First-principles data

With r2SCAN+SOC, we obtain for Cd substituting for Ga in In3GaSbP3 (R3m) (1 in 4) (remark: doubtful: it includes the strain energy of another functional's geometry) a substitution energy of 0.81 eV.